First-principles data

- the transition state in the aqueous cleavage of the In-O bond of In(OH)2(H2O)-OZn(OH)(H2O)2 (a cluster model of an oxide of In, Ga, Zn or Sn, such as IGZO or ITO) by OH⁻, 3 further explicit waters, etchant at 1 mol/L, hydrolysis; at this point: In-O breaks: ωB97M-V/SMD//B3LYP-D4 WBI(In–O_leaving) 0.10, central In atomic charge (IAO) 1.56 e, IAO partial charge of the leaving oxygen atom -1.11 e
- amorphous In-Ga-Zn oxide (In:Ga:Zn = 2:1:1), O atom (bonded to 3 In and 1 Ga at 1.83 to 2.58 Å), defect-free, quenched sample 5: r2SCAN meta-GGA (remark: such values missed their lab check; a learned potential made the glass) C_Q(¹⁷O) 3.71 MHz, asymmetry parameter η of the electric field gradient tensor 0.89
- a-Al2O3 (7.2 OH/nm²), reaction O-H* + MoO2Cl2 → O-MoO2Cl* + HCl at a full inhibitor layer of butyltrihydroxysilane (bound by Si(nBu)(OH)3 + OH* → SiC4H11O3* + H2O; 3.6 per nm²), 1.11 nm² cell: optB88-vdW//r2SCAN+rVV10 (remark: not checked against measurements; from a constrained structure, not a true saddle; one patch of a glass that a learned potential made; the slab has a lower form) TS energy relative to separated reactants 0.38 eV, reaction barrier from the adsorbed state 1.09 eV
- α-cristobalite SiO2(101) with 4.9 single silanols per nm², Zr atom (in Cl3Zr; bonded to 3 Cl, and to 2 O of the surface) of the adsorbed product of the step O-SiMe3* + ZrCl4 → O-ZrCl3* + SiMe3Cl (earlier: SiMe3(NMe2) binds at O-H and loses NMe2 as HNMe2), coverage 0.61 per nm²: r2SCAN ΔSCF on r2SCAN+rVV10 geometries (remark: not checked against measurements; the product may have lower forms; less sure for a transition metal in a compound) Zr 3d5/2 XPS peak shift in binding energy, referenced to Zr with 4 bonded Cl neighbours in ZrCl4 vapour -0.89 eV, Zr 3d5/2 initial-state shift vs. Zr bound to 4 Cl in ZrCl4(g) -0.32 eV, final-state relaxation contribution to the Zr 3d5/2 chemical shift from zirconium bonded to 4 chlorine atoms in the free ZrCl4 molecule -0.57 eV